We ran transition-state theory on r²SCAN+rVV10 on the reaction Ru(tmm)(CO)3 → Ru(tmm)(CO)2* + CO (Ru(tmm)(CO)3 = tricarbonyl(trimethylenemethane)ruthenium) at a full inhibitor layer of aniline (bound by aniline + OH* → C6H6N* + H2O; 4.2 per nm²), less one molecule per cell, on Cu2O(100) with 5.6 bridging OH per nm² (a model of copper's native oxide) (1.43 nm² cell, gas at 10 Pa) (remark: not checked against measurements; with estimated vibrations) and found that its Arrhenius desorption energy E_des of the gaseous product, T = 250 °C is 0.38 eV, its log10(ν_des / s⁻¹) of the gaseous product at 250 °C is 15.8 and its log10 of the first-order rate constant for desorption of the gaseous product in s⁻¹ at 250 °C is 12.1.

When the splitting of adsorbed Al(CH3CH(CH2)CH3)3Cl into surface-bound Al(CH3CH(CH2)CH3)3 and one chlorine adatom on the aluminum-terminated (110) face of Al3Ta is calculated with RPBE//rev-vdW-DF2, the intrinsic activation energy of the surface step, from the adsorbed reactant is 0.37 eV.

When the gas-phase reaction GeH3(OEt) → GeH4 + MeCHO is calculated with r²SCAN-D4//PBE0-D3(BJ) (remark: not checked against measurements), the reaction enthalpy change, ΔH_rxn (298 K) is 79.9 kJ/mol.

We ran r²SCAN+rVV10//rev-vdW-DF2 on cyclo[C(CHCH2)CCCHCH]* -> cyclo[C(CHCH)CCCHCH]* + H* on Si-terminated NiSi2(111) (remark: the same calculation in rev-vdW-DF2 missed its lab check) and found that its intrinsic activation energy of the surface step, from the adsorbed reactant is 1.34 eV.

We ran optB88-vdW//rev-vdW-DF2 on CCHCHCHC* dissociation into CHCHCHC* and C* on Ir(111) (remark: the same calculation in rev-vdW-DF2 missed its lab check) and found that its intrinsic activation energy of the surface step, from the adsorbed reactant is 1.67 eV.

We ran r²SCAN+rVV10 on a 3-atom Rh cluster on the bare TaC(100) surface (lowest-energy 3D or upright configuration) and found that its shortest Rh-Rh bond length in the cluster is 2.46 angstrom, its d_min(C_surf) is 1.93 angstrom, its sum of the Bader charges of the cluster atoms is -0.93 e, its total Hirshfeld spin moment of the cluster is 1.5 Bohr magnetons and its cluster/support interaction energy with the isolated cluster kept at its adsorbed geometry (positive for attraction) is 8.14 eV.

When gaseous ZrCl4(PMe3) (name: tetrachloro(trimethylphosphine)zirconium) is calculated with ωB97M-V//ωB97X-D3(BJ), the Zr 4d character of the excess-electron orbital in the relaxed anion is 72 %, the Cl 3p character of the excess-electron orbital in the relaxed anion is 16 %, the proportion of the added electron's orbital lying outside the occupied shells of the free atoms at the optimized anion geometry is 10 % and the excess-electron orbital RMS radius (optimised anion) is 1.7 angstrom.

We ran RPBE on r²SCAN+rVV10 geometries on single Ti atom on freestanding pristine monolayer 1T-PtS2 (remark: the same calculation in r2SCAN+rVV10 missed its lab check; may not be converged) and found that its relative energy of the permeation transition state (reference: isolated atom) is -3.40 eV.

We ran LAK on r²SCAN geometries on a Zn atom (neighbours O at 1.90, 1.96 and 2.02 Å; nearest metal Zn at 2.79 Å; 1.71 Å from the defect) with the most spin in its sphere at an O vacancy (charge +1; the missing O was bonded to 4 Zn; nearest metals Zn at 1.7 Å, Zn at 2.1 Å, Zn at 2.1 Å, Zn at 2.6 Å and Zn at 3.2 Å) in gallium zinc oxide (amorphous, 1 Ga per 2 Zn) (remark: not checked against measurements; a learned potential made the glass; the isotropic part lacks core polarization; this form is never the stable one in HSE06) and found that its contact hyperfine coupling to the Zn-67 nucleus is 318 MHz, its smallest-magnitude principal component of the zinc-67 hyperfine interaction is 305 MHz, its intermediate-magnitude principal component of the zinc-67 hyperfine interaction is 308 MHz and its ⁶⁷Zn hyperfine coupling Azz (largest-magnitude principal value) is 339 MHz.

When the band of the bend of SiH bonded to three Si (mixed with the symmetric Si-C stretch of CH3 bonded to Si; 9 modes per cell) at the reacting site after the step Si-H* + SiMe3(NMe2) → Si-SiMe3* + HNMe2 on Si(111), with one H on each top Si atom (1.2 nm² cell) is calculated with r²SCAN+rVV10 (remark: the product may have lower forms), the ω_harm (intensity-weighted mean) is 636 1/cm and the harmonic frequency of the deuterated isotopologue (D replacing H) is 478 1/cm.

We ran PBE0-D3(BJ)/SMD//B3LYP-D4 on the reaction of the SiO2 model cluster Si(OSiH3)2F-OSiH3 with HF2⁻ and NH4⁺ in water that breaks the Si–O bond (extra explicit H2O: 3, etchant: 1 mol/L, preassociated, mechanism: associative) (remark: this method missed its lab check) and found that its relative Gibbs energy of the pre-reactive complex (25 °C, separated reactants as zero) is 38.3 kJ/mol, its Gibbs energy of activation Δ‡G for TS1 measured from the isolated reactants (formation of the Si-F bond, 25 °C) is 50.4 kJ/mol, its free energy ΔG of the reaction intermediate referenced to infinitely separated reactants (adduct, 25 °C) is 17.2 kJ/mol, its Gibbs free energy of TS2 (Si–O bond cleavage with H transfer) relative to the separated reactants at 25 °C is 60.4 kJ/mol and its ΔGPC relative to isolated reactants (T = 25 °C) is 13.2 kJ/mol.

When an O atom (bonded to 4 In; 3.77 Å from the defect) at interstitial H (charge +1; as a hydroxyl; nearest metals In at 2.6 Å, In at 2.6 Å, In at 2.8 Å, In at 2.8 Å and In at 3.5 Å) in glassy In2O3 is calculated with DFT (r2SCAN) (remark: such values missed their lab check; a learned potential made the glass), the ¹⁷O C_Q is 2.34 MHz and the EFG asymmetry parameter η is 0.53.

We ran hybrid DFT (HSE06) on the H_i–As_Si center in alpha-quartz silica (net magnetization 1 μB (q = +1), 0 μB (q = 0), metastable geometry for q = 0) (remark: one charge is never the lowest (negative U); such values missed their lab check) and found that its free-to-bound emission linewidth at 0 K (electron capture in charge state +1) is 0.68 eV.

When the conversion of aqueous [Cr(HO2)2(H2O)4]⁺ and HO2⁻ into dissolved [Cr(HO2)3(H2O)3] plus H2O (ligand, in any protonation state: peroxide) is calculated with r²SCAN-D4/SMD//B3LYP-D4 with 12 explicit outer waters (remark: the same calculation in ωB97M-V/SMD missed its lab check; the method's mean absolute error on like measurements is 1.9 log units), the lg K for complex formation at 25 °C is 3.9.

We ran ωB97M-V without VV10//ωB97X-D3(BJ) on gaseous C2F (name: fluoroethynyl radical) (remark: not checked against measurements) and found that its static isotropic electronic polarizability α_iso is 4.47 Å³.

When diffusion of the Ru vacancy in bulk RuAl is calculated with RPBE (remark: the same calculation in r2SCAN missed its lab check), the activation energy for migration is 1.96 eV.